Computed values

According to r2SCAN+rVV10, tantalum pentoxide (Ta2O5) (Pmmn) (+1.6% equibiaxial strain in (100), other strain components zero) has a ΔE vs. the undeformed cell of 10.43 meV/atom and a mean in-plane normal stress in the tension-positive convention of 7.179 GPa.

According to BEEF-vdW, potassium hydrosulfide (KHS) (P21/m) ((001)-plane biaxial strain: +1.2%) has a ΔE vs. the undeformed cell of 0.517 meV/atom and a mean in-plane normal stress in the tension-positive convention of 0.378 GPa.

At the PBEsol level, orthorhombic vanadium pentoxide (Pmmn) ((001)-plane biaxial strain: -0.5%) shows a ΔE vs. the undeformed cell of 0.492 meV/atom and a mean in-plane normal stress in the tension-positive convention of -1.232 GPa.

At the PET-OMAD-S (machine-learned potential) level, SnPbGe4 (Imm2) (+2.25% [010]/[100] shear strain) shows a ΔE vs. the undeformed cell of 0.608 meV/atom and a shear stress τ of 0.304 GPa.

At the r2SCAN+rVV10 level, KNa2Au3SbP (R3m) (+1.6% biaxial strain in the (0001) plane, other dimensions held) shows a ΔE vs. the undeformed cell of 2.942 meV/atom and a mean in-plane normal stress in the tension-positive convention of 1.149 GPa.

At the PET-OMAD-S (machine-learned potential) level, ruthenium (Ru) (uniaxially strained by -1.5% along [11-20]) shows a ΔE vs. the undeformed cell of 4.839 meV/atom and a uniaxial stress (tension positive) of -7.913 GPa.

According to PBEsol, ordered Mg0.4Cd0.6Se0.2Te0.8 (R3m) (+2.4% equibiaxial strain in (10-10), other strain components zero) has a ΔE vs. the undeformed cell of 10.22 meV/atom and a mean in-plane normal stress in the tension-positive convention of 1.998 GPa.

At the r2SCAN level, In4N2PAs (I-4) ((001)-plane biaxial strain: +3%) shows a ΔE vs. the undeformed cell of 10.97 meV/atom and a mean in-plane normal stress in the tension-positive convention of 2.755 GPa.

At the PBEsol level, AlB2PAs2 (Imm2) (uniaxial strain ∥ [010]: +2%, transverse dimensions constant) shows a ΔE vs. the undeformed cell of 4.591 meV/atom and a uniaxial stress (tension positive) of 4.684 GPa.

According to LDA, Pb5CdS5Se (P3m1) (+2% uniaxial strain along [0001]) has a ΔE vs. the undeformed cell of 1.803 meV/atom and a uniaxial stress (tension positive) of 1.209 GPa.

According to PBEsol, Pd3Si2 (R-3m) ((0001)-plane biaxial strain: +1.2%) (remark: doubtful) has a ΔE vs. the undeformed cell of 3.165 meV/atom.

At the LDA level, ordered Mg0.5Cd0.25Hg0.25S0.5Se0.5 (Pmm2) (+3% equibiaxial strain in (010), other strain components zero) shows a ΔE vs. the undeformed cell of 16.64 meV/atom and a mean in-plane normal stress in the tension-positive convention of 3.491 GPa.

At the r2SCAN level, Mg2CaBN3 (P63/mmc) ((0001)-plane biaxial strain: -0.5%) shows a ΔE vs. the undeformed cell of 0.427 meV/atom and a mean in-plane normal stress in the tension-positive convention of -0.973 GPa.

According to BEEF-vdW, ordered SnS1.5Te0.5 (P-3m1) ((0001)-plane biaxial strain: +1%) has a ΔE vs. the undeformed cell of 1.808 meV/atom and a mean in-plane normal stress in the tension-positive convention of 1.024 GPa.

At the CHGNet 0.3.0 (machine-learned potential) level, In2PbBr2I2 (C2/m) ((100)-plane biaxial strain: +1.6%) shows a ΔE vs. the undeformed cell of 0.604 meV/atom and a mean in-plane normal stress in the tension-positive convention of 0.145 GPa.

According to LDA, RbCd4P2As (R-3m) (+0.5% biaxial strain in the (0001) plane) has a ΔE vs. the undeformed cell of 0.336 meV/atom and a mean in-plane normal stress in the tension-positive convention of 0.553 GPa.